Computed values

NaLiBa2H6 (space group Fm-3m) by GGA-PBE -> calculated width of the largest electronic gap close to E$_F$ 2.218 eV, calculated E$_{LUMO}$ − E$_{HOMO}$ 2.218 eV
NiLaSi (110) (space group I4$_1$md, No. 109), t$_{film}$ = 4.4 Å by r²SCAN -> density of states N(E) averaged over approximately E$_F$ ± 0.2 eV 0.791 states/eV per atom
Mo$_3$NbS$_8$ (space group P-6m2, No. 187), neutral point defect V$_{\mathrm{S}}$ (site 3 of 4), supercell size: 36 atoms, reference: pure elements by PBE+D3(BJ) -> formation energy E$_f$ 3.34 eV
rutile tin dioxide (100), t$_{film}$ = 9.5 Å by RPBE -> electron affinity (EA) 6.69 eV [measured: SnO2 (P42/mnm): electron affinity 4.9 eV]
B2 NiAl (space group Pm-3m) by PET-OMat-S (machine-learned potential) -> E$_{form}$ -0.66 eV atom⁻¹ [measured: formation enthalpy -118.5 kJ/mol (β)]
Al$_2$In$_2$As$_3$Sb (space group Amm2, No. 38) by PET-OMAD-S (machine-learned potential) -> Voigt–Reuss–Hill shear modulus 26.92 GPa, Hill-averaged Young's modulus 69.49 GPa, maximum phonon frequency at Γ (simulation cell) 336.5 cm^-1, Voigt-Reuss-Hill Poisson ratio ν$_{VRH}$ 0.291, H$_V$ (empirical estimate) 4.065 GPa, polycrystalline longitudinal sound velocity 4.335 km s⁻¹
tetragonal tungsten disilicide (110), t$_{film}$ = 9.1 Å by GGA-PBEsol -> E$_{vac}$ − E$_F$ 4.42 eV [measured: WSi2 (I4/mmm): work function 4.62 eV]
zinc-blende aluminum nitride (110), t$_{film}$ = 7.8 Å by SCAN (remark: doubtful: it includes the strain energy of another functional's geometry) -> surface energy σ 2.50 J/m2
YBr3 (space group C2/m), sheet, 2 layers by PBE+D3(BJ) -> cleaving energy 0.18 J/m2
HgCdS$_2$, (11-20)-oriented film, approx. thickness 8 Å, Te instead of the outermost S by HSE -> calculated E$_{gap}$ 2.25 eV
InAg$_3$ (10-10) (space group P-3m1, No. 164), t$_{film}$ = 10.4 Å by GGA-PBEsol -> E$_{vac}$ − E$_F$ 4.24 eV
Sb$_4$Se$_3$Te$_3$ (space group Pm, No. 6), 2D slab, 1 monolayer by PBEsol+D3 -> calculated direct gap E$_g$,dir 0.947 eV
CdZnW2O8 (space group P2), F substituting for O (site 2 of 4), 6.25% F by GGA-PBEsol (remark: doubtful: the moment doesn't fit the electron count, so bands are partly filled on this k-mesh) -> net μ$_{spin}$ per cell 0.799 μB, largest single-site spin moment (m$_{max}$) 0.360 μB
Ga$_3$NSb$_2$ (100) (space group I-4m2, No. 119), t$_{film}$ = 3.9 Å by r²SCAN -> surface energy σ 0.30 J/m2
aluminum antimonide (space group P3m1, No. 156) by HSE06+D3(BJ) -> calculated width of the largest electronic gap close to E$_F$ 1.661 eV, calculated E$_{LUMO}$ − E$_{HOMO}$ 1.661 eV [measured: AlSb (phase not stated): band gap 1.6 eV (indirect, approximate absorption edge, optical absorption)]
ZnHgS$_2$ (space group P3m1, No. 156), point defect In$_{\mathrm{Hg}}$ (site 1 of 2), substituted fraction x = 1/8 by GGA-PBEsol -> energy of substitution -0.39 eV
V$_2$W$_2$S$_7$Te (space group P3m1, No. 156) by GGA-PBE -> density of states N(E) averaged over approximately E$_F$ ± 0.4 eV 0.381 states/eV per atom, spin polarization ratio near the Fermi energy -24.41 %, largest single-site spin moment (m$_{max}$) 0.683 μB
Ge$_2$N$_2$O (space group Cmc2$_1$, No. 36) by MACE-MPA-0 (machine-learned potential) -> Voigt–Reuss–Hill shear modulus 50.53 GPa, Hill-averaged Young's modulus 125.6 GPa, Voigt-Reuss-Hill Poisson ratio ν$_{VRH}$ 0.243, polycrystalline longitudinal sound velocity 5.787 km s⁻¹, polycrystalline transverse sound velocity 3.373 km s⁻¹, elastic Debye temperature θ$_D$ 460.5 K
AlInO$_3$ (11-20) (space group R3m, No. 160), t$_{film}$ = 9.8 Å by GGA-PBE -> mean NN distance 1.909 Å, slab thickness between the outermost nuclei 8.801 Å, shortest interatomic contact 1.726 Å
zinc-blende tin carbide (space group F-43m, No. 216) by PBE+D3(BJ) -> calculated width of the largest electronic gap close to E$_F$ 1.243 eV, calculated E$_{LUMO}$ − E$_{HOMO}$ 1.243 eV
Ga2AlP3 (space group P3m1) by PBE+U -> calculated width of the largest electronic gap close to E$_F$ 1.581 eV, calculated E$_{LUMO}$ − E$_{HOMO}$ 1.581 eV
AlRu$_2$Ta (110) (space group P4/mmm, No. 123), t$_{film}$ = 4.4 Å by DFT-LDA -> density of states N(E) averaged over approximately E$_F$ ± 0.2 eV 0.938 states/eV per atom
Mo$_2$ZrHfSi$_2$ (space group Pmc2$_1$, No. 26), neutral point defect Hf$_{\mathrm{Zr}}$, 24-atom supercell by vdW-DF-cx -> density of states N(E) averaged over approximately E$_F$ ± 0.4 eV 0.462 states/eV per atom
In$_4$BaSi$_3$ (space group P4/mmm, No. 123), neutral point defect V$_{\mathrm{In}}$, 32-atom supercell by GGA-PBE -> density of states N(E) averaged over approximately E$_F$ ± 0.4 eV 0.500 states/eV per atom
SiGeN$_2$O (100) (space group P2$_1$, No. 4), t$_{film}$ = 14.5 Å by GGA-PBE -> electron affinity (EA) 3.97 eV
marcasite chromium diantimonide (010), t$_{film}$ = 10.3 Å by GGA-PBEsol (remark: not the ground state) -> magnetic moment per atom 1.05 Bohr magnetons per atom
In$_7$Pt$_3$ (space group Im-3m, No. 229), point defect Ga$_{\mathrm{In}}$ (7-fold site), 7.14% Ga-doped by r²SCAN+rVV10 (remark: doubtful) -> density of states N(E) averaged over approximately E$_F$ ± 0.4 eV 0.272 states/eV per atom
Fe3Co2Ni (space group Cmmm), (100) surface, 3.9 Å film by EAM (force field) -> surface energy σ 1.69 J/m2
NiRuHf$_2$ (110) (space group P4/mmm, No. 123), t$_{film}$ = 6.8 Å by MACE-MPA-0 (machine-learned potential) -> surface energy σ 1.76 J/m2
SnSiO4 (space group Cmmm), (010) surface, 13.0 Å film by GGA-PBE -> surface energy σ 1.05 J/m2
rock-salt strontium selenide (110) (space group Fm-3m, No. 225), t$_{film}$ = 13.2 Å by GGA-PBEsol -> E$_{vac}$ − E$_{VBM}$ 4.16 eV
Mg2BeZn2S5 (space group R3m), Sb substituting for S (next to 1 Be and 3 Zn), 1 in 20 by DFT-LDA (remark: doubtful: the moment doesn't fit the electron count, so bands are partly filled on this k-mesh) -> net μ$_{spin}$ per cell 0.554 μB, largest single-site spin moment (m$_{max}$) 0.245 μB